Simulation summary

Crystal, System, Functional, Remark, Result
amorphous Ga-Zn-O with Ga:Zn = 2:1, "Ga atom (bonded to 4 O; 3.74 Å from the defect) at an O vacancy with one H 2.5 Å away (charge -1; as H on metal; the missing O was bonded to 2 Ga and 2 Zn; the metals nearest to the vacant site are Zn at 1.6 Å, Ga at 2.1 Å, Ga at 2.2 Å, Zn at 2.4 Å and Ga at 3.6 Å)", HSE06 on r2SCAN geometries, "such values missed their lab check; a learned potential made the glass; metals trap two of the electrons; the sign means little, as η is near 1", quadrupole interaction constant C_Q of the ⁷¹Ga nucleus 14.5 MHz
amorphous In-Ga-O with In:Ga = 1:5, "Ga atom (bonded to 4 O; 3.46 Å from the defect) at an O vacancy with one H 2.9 Å away (charge -1; as H on metal; the missing O was bonded to 4 Ga; the metals nearest to the vacant site are Ga at 1.4 Å, Ga at 1.5 Å, Ga at 2.4 Å, Ga at 3.5 Å and Ga at 3.8 Å)", r2SCAN meta-GGA, "such values missed their lab check; a learned potential made the glass; metals trap two of the electrons, and in HSE06 such forms are almost never as stable as charge +1", quadrupole interaction constant C_Q of the ⁷¹Ga nucleus 28.4 MHz; quadrupole asymmetry parameter η 0.76
non-crystalline Ga2O3, "Ga atom (bonded to 5 O; 3.04 Å from the defect) at an O vacancy (charge +2; the missing O was bonded to 3 Ga; nearest metals Ga at 2.4 Å, Ga at 2.7 Å, Ga at 2.8 Å, Ga at 3.0 Å and Ga at 3.0 Å)", LAK on r2SCAN geometries, such values missed their lab check; a learned potential made the glass, quadrupole interaction constant C_Q of the ⁷¹Ga nucleus -17.7 MHz
amorphous Ga-Zn-O with Ga:Zn = 5:1, "Ga atom (bonded to 4 O; 3.28 Å from the defect) at interstitial H (charge -1; as H on metal; nearest metals Zn at 1.7 Å, Ga at 1.7 Å, Zn at 2.8 Å, Ga at 3.1 Å and Ga at 3.1 Å)", LAK on r2SCAN geometries, such values missed their lab check; a learned potential made the glass; usually not the lowest form at this charge, quadrupole interaction constant C_Q of the ⁷¹Ga nucleus 7.2 MHz
amorphous In-Ga-Zn oxide (In:Ga:Zn = 1:4:1), "Ga atom (bonded to 4 O; 3.48 Å from the defect) at an O vacancy (charge 0; the missing O was bonded to 1 In and 2 Ga; nearest metals Ga at 1.8 Å, In at 1.8 Å, Ga at 2.6 Å, Ga at 3.3 Å and Ga at 3.3 Å)", r2SCAN meta-GGA, such values missed their lab check; a learned potential made the glass, quadrupole interaction constant C_Q of the ⁷¹Ga nucleus 14.0 MHz; quadrupole asymmetry parameter η 0.57
amorphous Ga-Zn oxide (Ga:Zn = 1:1), "Ga atom (with a share of the trapped electrons; neighbours O at 1.86, 1.91 and 1.91 Å; nearest metal Zn at 2.57 Å; 1.55 Å from the defect) at an O vacancy (charge 0; the missing O was bonded to 1 Ga and 2 Zn; nearest metals Ga at 1.5 Å, Zn at 1.6 Å, Zn at 1.7 Å, Zn at 3.5 Å and Zn at 3.6 Å)", LAK on r2SCAN geometries, such values missed their lab check; a learned potential made the glass, quadrupole interaction constant C_Q of the ⁷¹Ga nucleus -22.6 MHz; quadrupole asymmetry parameter η 0.47
amorphous In-Ga oxide (In:Ga = 3:1), "Ga atom (bonded to 4 O; 2.79 Å from the defect) at interstitial H (charge -1; as H on metal; nearest metals In at 1.8 Å, In at 1.9 Å, Ga at 2.8 Å, In at 3.1 Å and In at 3.4 Å)", HSE06 on r2SCAN geometries, such values missed their lab check; a learned potential made the glass; usually not the lowest form at this charge, quadrupole interaction constant C_Q of the ⁷¹Ga nucleus 19.6 MHz
"amorphous mixed oxide of indium, gallium and zinc in the atomic proportions 2:3:1", "Ga atom (bonded to 5 O; 2.50 Å from the defect) at interstitial H (charge +1; as a hydroxyl; nearest metals Ga at 2.4 Å, Ga at 2.5 Å, Ga at 2.6 Å, In at 2.8 Å and Zn at 2.8 Å)", LAK on r2SCAN geometries, such values missed their lab check; a learned potential made the glass, quadrupole interaction constant C_Q of the ⁷¹Ga nucleus 21.3 MHz
amorphous In-Ga-O with In:Ga = 2:1, "Ga atom (bonded to 4 O at 1.83 to 1.95 Å), defect-free, quenched sample 7", r2SCAN with semicore states, such values missed their lab check; a learned potential made the glass, quadrupole interaction constant C_Q of the ⁷¹Ga nucleus 30.2 MHz
amorphous In-Ga-O with In:Ga = 1:2, "Ga atom (bonded to 4 O at 1.77 to 1.87 Å), defect-free, quenched sample 7", r2SCAN with semicore states, "such values missed their lab check; a learned potential made the glass; the sign means little, as η is near 1", quadrupole interaction constant C_Q of the ⁷¹Ga nucleus -21.0 MHz
non-crystalline InGaZnO4, "Ga atom (bonded to 4 O; 3.26 Å from the defect) at interstitial H (charge -1; as H on metal; nearest metals In at 1.8 Å, In at 2.2 Å, Zn at 2.4 Å, Ga at 3.1 Å and Ga at 3.3 Å)", HSE06 on r2SCAN geometries, such values missed their lab check; a learned potential made the glass; usually not the lowest form at this charge; includes a lasting rearrangement of the glass, quadrupole interaction constant C_Q of the ⁷¹Ga nucleus 17.4 MHz
amorphous Ga-Zn-O with Ga:Zn = 1:2, "Ga atom (bonded to 4 O; 3.58 Å from the defect) at interstitial H (charge -1; as H on metal; nearest metals Zn at 1.6 Å, Zn at 1.7 Å, Ga at 2.7 Å, Zn at 3.0 Å and Ga at 3.5 Å)", HSE06 on r2SCAN geometries, such values missed their lab check; a learned potential made the glass; usually not the lowest form at this charge; includes a lasting rearrangement of the glass, quadrupole interaction constant C_Q of the ⁷¹Ga nucleus -4.3 MHz
"amorphous mixed oxide of indium, gallium and zinc in the atomic proportions 3:2:1", "Ga atom (bonded to 5 O; 3.98 Å from the defect) at an O vacancy (charge 0; the missing O was bonded to 1 In and 2 Ga; nearest metals Ga at 1.5 Å, Ga at 1.7 Å, In at 2.7 Å, Ga at 3.3 Å and Zn at 3.6 Å)", LAK on r2SCAN geometries, such values missed their lab check; a learned potential made the glass, quadrupole interaction constant C_Q of the ⁷¹Ga nucleus 19.2 MHz
"amorphous mixed oxide of indium, gallium and zinc in the atomic proportions 1:3:6", "Ga atom (bonded to 4 O at 1.80 to 1.87 Å), defect-free, quenched sample 8", LAK on r2SCAN geometries, such values missed their lab check; a learned potential made the glass, quadrupole interaction constant C_Q of the ⁷¹Ga nucleus 26.1 MHz
"amorphous mixed oxide of indium, gallium and zinc in the atomic proportions 1:3:2", "Ga atom (bonded to 4 O; 3.93 Å from the defect) at an O vacancy holding one H (charge -1; as H on metal; the missing O was bonded to 2 Ga and 1 Zn; nearest metals Ga at 1.5 Å, Ga at 1.6 Å, Zn at 2.0 Å, Ga at 3.5 Å and Zn at 3.5 Å)", HSE06 on r2SCAN geometries, "such values missed their lab check; a learned potential made the glass; metals trap two of the electrons, and in HSE06 such forms are almost never as stable as charge +1", quadrupole interaction constant C_Q of the ⁷¹Ga nucleus 21.9 MHz
amorphous In-Ga-Zn oxide (In:Ga:Zn = 3:1:1), "Ga atom (bonded to 4 O at 1.82 to 2.00 Å), defect-free, quenched sample 5", r2SCAN with semicore states, such values missed their lab check; a learned potential made the glass, quadrupole interaction constant C_Q of the ⁷¹Ga nucleus 26.2 MHz
"amorphous mixed oxide of indium, gallium and zinc in the atomic proportions 1:2:1", "Ga atom (neighbours O at 1.82, 1.88 and 1.94 Å; H at 1.60 Å; nearest metal Zn at 3.15 Å; 1.6 Å from the defect) at an O vacancy holding one H (charge +1; as H on metal; the missing O was bonded to 1 In, 1 Ga and 1 Zn; nearest metals Ga at 1.8 Å, Zn at 2.3 Å, In at 2.6 Å, Ga at 3.2 Å and Zn at 3.3 Å)", r2SCAN meta-GGA, such values missed their lab check; a learned potential made the glass, quadrupole interaction constant C_Q of the ⁷¹Ga nucleus -18.0 MHz; quadrupole asymmetry parameter η 0.65